Calculated properties

MoSTe on MoS2 by r²SCAN+rVV10 with HSE06 band edges => barrier height for electrons going from the bottom layer to the top layer 0.806 eV
PtSSe on Mo0.5W0.5S2 by r²SCAN+rVV10 with HSE06 band edges => barrier height for electrons going from the bottom layer to the top layer 0.079 eV
palladium diselenide/titanium nitride bromide bilayer by r²SCAN+rVV10 with HSE06 band edges (remark: unreliable, as it has next to no gap) => barrier height for electrons going from the bottom layer to the top layer 1.518 eV
MoSSe/tungsten disulfide bilayer by r²SCAN+rVV10 with HSE06 band edges => barrier height for electrons going from the bottom layer to the top layer 0.137 eV
hafnium disulfide/WTeS bilayer by r²SCAN+rVV10 with HSE06 band edges => barrier height for electrons going from the bottom layer to the top layer -0.471 eV
MoSi2N4 on SnS2 by r²SCAN+rVV10 with HSE06 band edges => barrier height for electrons going from the bottom layer to the top layer 1.348 eV
tungsten sulfoselenide/tungsten diselenide bilayer by r²SCAN+rVV10 with HSE06 band edges => barrier height for electrons going from the bottom layer to the top layer -0.460 eV
molybdenum sulfide selenide/zirconium disulfide bilayer by r²SCAN+rVV10 with HSE06 band edges => barrier height for electrons going from the bottom layer to the top layer 0.635 eV
gallium(II) sulfide/bismuth triiodide bilayer by r²SCAN+rVV10 with HSE06 band edges => barrier height for electrons going from the bottom layer to the top layer 1.125 eV
phosphorene/W0.25Mo0.75S2 bilayer by r²SCAN+rVV10 with HSE06 band edges => barrier height for electrons going from the bottom layer to the top layer 0.230 eV
platinum disulfide/MoTeSe bilayer by r²SCAN+rVV10 with HSE06 band edges => barrier height for electrons going from the bottom layer to the top layer -0.080 eV
PbFI/In2Se3-oct bilayer by r²SCAN+rVV10 with HSE06 band edges => barrier height for electrons going from the bottom layer to the top layer 1.151 eV